1. tetragonal AlInP2 (P-4m2), Ru-for-Al substitution (RuAl): DD-RSH-CAM distance from the Ru atom to its nearest neighbour, P (charge -2) 2.36 Å, displacement of the Ru atom from the lattice site (charge -2) 0.00 Å
2. a-GaZnO (Ga:Zn = 5:1), Ga atom (bonded to 4 O at 1.81 to 1.90 Å), defect-free, quenched sample 4: r2SCAN with semicore states (remark: such values missed their lab check; a learned potential made the glass) quadrupole coupling C_Q of ⁷¹Ga -20.6 MHz
3. trifluoroacetylacetone (enol) adsorbed on Si(111), with one H on each top Si atom, coverage 0.87 per nm², intact: HSE06-D3//r2SCAN+rVV10 (remark: not checked against measurements; at best metastable, as a reacted form is lower in r2SCAN+rVV10) adsorption energy (negative if bound) -0.42 eV
4. HI adsorbed on Ru(0001) precovered with 2.0 CH2CHCHCH2 per nm², 1.02 nm² cell: rev-vdW-DF2 shortest bond from adsorbate I to surface Ru 2.70 Å, I-H bond length within the adsorbate 1.76 Å
5. freestanding Ga2O3 membrane with (010) faces and 7 cation layers, taken from the β polymorph (C2/m), indexed on a 12.2 × 3.0 × 5.8 Å cell, bare: r2SCAN+rVV10 (remark: not checked against measurements) mean bond length in cation layer 1 (counted from the surface, mean of both faces) 1.921 Å, mean bond length in cation layer 2 (counted from the surface, mean of both faces) 1.897 Å, mean bond length in cation layer 3 (counted from the surface, mean of both faces) 1.929 Å, mean bond length in cation layer 4 (counted from the surface, mean of both faces) 1.930 Å
6. wurtzite Al0.75Sc0.25N with O on 6.25% of the anion sites and compensating vacancies on 2.08% of the cation sites, (0001) film at +3% biaxial strain, one quasi-random Al35Sc12N45O3 cell, uniform polarization reversal through the layered hexagonal structure: HSE06 on r2SCAN+rVV10 geometries (remark: not checked against measurements) switching barrier 111.5 meV per formula unit
7. α-quartz silica (P3_221), Ir in an interstitial position (Ir_i), charge +2, spin 1/2, about C1 symmetry: PBEsol on HSE06 geometries net spin on all the Ir atoms 0.80 electrons, net spin on all the O atoms 0.20 electrons, net spin on all the Si atoms 0.01 electrons
8. the gas-phase oxidative addition Ru(cod)(CO)2 + CH3OH → RuH(CH3O)(cod)(CO)2, cod: 1,5-cyclooctadiene: PBE0-D3(BJ)//ωB97X-D3(BJ) (remark: the same calculation in ωB97M-V missed its lab check on activation energies) activation enthalpy at 298 K (from separated reactants, singlet path) 68.9 kJ/mol
9. C on O's site with added H near the interface of amorphous Al2O3 on amorphous In3GaZn2O8, 2.3 Å into the amorphous In3GaZn2O8 from interface 1: r2SCAN meta-GGA (remark: one site in one model; shallow levels aren't counted; the passivant doesn't stay bonded at the defect; includes a wider rearrangement of the stack; its depth differs with its charge) stable charge across the gap of amorphous In3GaZn2O8 7 e
10. P42/nmc-phase Hf0.5Zr0.5O2 whose cation sites are 12.5% Eu and whose O sites are 3.12% vacant, the vacancies compensating the dopant, stress-free, one quasi-random Hf14Zr14Eu4O62 cell: DFT-LDA (remark: not checked against measurements; the tetragonal cell is distorted, and is tetragonal only on average; nearer to cubic than to tetragonal) mean optical permittivity 5.26
11. cubic indium phosphide (F-43m), P–Mg defect pair (PIn–MgIn), charge -1: r2SCAN meta-GGA (remark: such values missed their lab check, which had only other elements; one k-point can split like atoms by about 0.3 eV) initial-state In 3d binding-energy shift from the perfect crystal (one atom 4.7 Å from the defect's centre, the lower in value of 2 sorts there) -0.44 eV, initial-state In 3d binding-energy shift from the perfect crystal (one atom 4.7 Å from the defect's centre, the higher in value of 2 sorts there) -0.16 eV, initial-state P 2p binding-energy shift from the perfect crystal (one atom 4.7 Å from the defect's centre) -0.20 eV, initial-state P 2p binding-energy shift from the perfect crystal (one atom 4.9 Å from the defect's centre) -0.58 eV, initial-state P 2p binding-energy shift from the perfect crystal (one atom 5.3 Å from the defect's centre) -0.18 eV
12. gas-phase dissociative ionization e⁻ + Nb(NMe2)2 → Nb(NMe2) + NMe2⁺ (rearranged) + 2 e⁻: r2SCAN-D4//ωB97X-D3(BJ) (remark: not checked against measurements) thermochemical threshold energy at 0 K 9.36 eV
13. Fe-doped 2H-WSe2 (P63/mmc) with 4.17% of W sites substituted (6.7×10²⁰ cm⁻³), bulk layered crystal, periodic array of neutral dopants, at the undoped r2SCAN+rVV10 lattice, site symmetry -6m2, no spin-orbit coupling: LAK on r2SCAN+rVV10 geometries (remark: not checked against measurements) calculated band gap of the undoped host 1.201 eV
14. MgF2 (110), ligand transfer F* + AlCl(CH3)2 → Cl* + AlF(CH3)2, which hands Cl to a top Mg atom (originally bonded to 5 F), 1.58 nm² cell: HSE06-D3(BJ)//r2SCAN+rVV10 (remark: not checked against measurements; the ligand ends on another atom) reaction energy (from the most strongly bound state found to the separated products) 2.24 eV
15. gaseous Rh(thd), name: (2,2,6,6-tetramethyl-3,5-heptanedionato)rhodium: binary-encounter-Bethe (BEB) theory on G0W0 levels//ωB97X-D3(BJ) (remark: not checked against measurements; a ground state's spin is unsure; spin-contaminated) electron-impact ionization rate coefficient (Maxwellian electrons, kT = 2 eV) 2.1e-15 m³/s, electron-impact ionization rate coefficient (Maxwellian electrons, kT = 3 eV) 1.2e-14 m³/s, electron-impact ionization rate coefficient (Maxwellian electrons, kT = 5 eV) 6.6e-14 m³/s, electron-impact ionization rate coefficient (Maxwellian electrons, kT = 10 eV) 3.1e-13 m³/s
16. clean GaSb(110), reaction Al(CH3)3(g) → Al(CH3)2* + CH3* (dissociative adsorption; Al(CH3)2 goes to the Sb atom and CH3 to the Ga atom) at two bonded surface atoms (bare Ga and bare Sb), 1.58 nm² cell: r2SCAN+rVV10 (remark: this method missed its lab check on barriers) activation barrier (from the adsorbed state) 0.16 eV, transition-state energy (relative to the separated reactants) -0.68 eV, reverse barrier 0.39 eV, overall barrier (largest rise from any state to a later one) 0.16 eV
17. SiMe3(NMe2) adsorbed on bare Ag(111), coverage 0.87 per nm², intact: r2SCAN+rVV10 deformation energy of the surface 0.05 eV, deformation energy of the adsorbate 0.10 eV, interaction energy of the deformed adsorbate and surface -1.02 eV, nonlocal dispersion term of the adsorption energy -0.57 eV
18. gaseous CuCl(thf), name: chloro(tetrahydrofuran)copper: G0W0@ωB97X-D3(BJ)//ωB97X-D3(BJ) (remark: not checked against measurements) binding energy of occupied level 13 (counted from the highest, with levels of like energy grouped) 17.0 eV, binding energy of occupied level 14 (counted from the highest, with levels of like energy grouped) 18.2 eV, binding energy of occupied level 15 (counted from the highest, with levels of like energy grouped) 18.5 eV, binding energy of occupied level 16 (counted from the highest, with levels of like energy grouped) 20.9 eV, binding energy of occupied level 17 (counted from the highest, with levels of like energy grouped) 21.4 eV, binding energy of occupied level 18 (counted from the highest, with levels of like energy grouped) 22.3 eV
19. near-interface Si vacancy in Al2O3/Si(001), 0.4 Å into the Si from interface 2, the lower (001) face of Si against Al2O3, at a site bonded to 2 O + 2 Si: HSE06 hybrid DFT (remark: one site in one model; one charge is only metastable; includes a wider rearrangement of the stack; the carrier is trapped on other atoms nearby; its rebonding leaves an atom further out short of a bond; not converged with the cell's size; this method missed its lab check) transition level above valence band of amorphous Al2O3 (+1/0) 3.18 eV, transition level below conduction band of amorphous Al2O3 (+1/0) 2.26 eV
20. clean (111) facet of bixbyite-structured In2O3, N atom (bonded to 2 C and Hf; one of 2 alike) of intact adsorbed Hf(NEtMe)4, coverage 0.56 per nm²: PBEsol ΔSCF on r2SCAN+rVV10 geometries (remark: not checked against measurements) core-level N 1s binding-energy shift (relative to N bonded to 2 C and Hf in gaseous Hf(NEtMe)4) 0.01 eV
21. elementary step HCl* → Cl* + H* over the silicon-terminated (112) facet of tetragonal WSi2 with fluorine preadsorbed at 12.1 atoms nm⁻², 1.24 nm² cell: rev-vdW-DF2 (remark: this method missed its lab check on clean surfaces' barriers; the surface itself rearranges; the layer has a lower arrangement that the search missed; the layer rearranges into a higher form than its reference, and a lower one may exist; the search may have missed a lower arrangement of the layer; may include a further rebuilding of the surface; the saddle is mainly another motion than the bond's breaking) activation barrier from the adsorbed reactant 0.89 eV
22. a-InGaO (In:Ga = 1:1), O atom (bonded to 3 Ga; 3.86 Å from the defect) at an O vacancy holding one H (charge -1; as H on metal; the missing O was bonded to 3 In and 1 Ga; nearest metals Ga at 1.5 Å, In at 2.4 Å, In at 2.4 Å, In at 2.5 Å and Ga at 3.6 Å): LAK on r2SCAN geometries (remark: such values missed their lab check; a learned potential made the glass; it may ionize in a larger cell; metals trap two of the electrons, and in HSE06 such forms are almost never as stable as charge +1) quadrupole coupling C_Q of ¹⁷O 5.38 MHz
23. anatase (titanium dioxide), Cr in an interstitial position (Cr_i), in the lowest form on its migration path: HSE06 hybrid DFT (remark: a rival form or path lies close; not checked against measurements) relaxation volume (charge +3, Fermi level at the valence band top) 11.8 Å³, relaxation volume (charge +3, Fermi level at the conduction band bottom) 11.2 Å³
24. Ge(111):H (1 ML H on the top Ge atoms) after adsorption of 21.7 O per nm², removal of one surface atom as Ge(g), 1.25 nm² cell: r2SCAN+rVV10 (remark: not checked against measurements; a rebuilt layer, which a real surface needn't reach; an upper bound) removal energy (at the easiest site found, with any ligands taken from the surface) 5.62 eV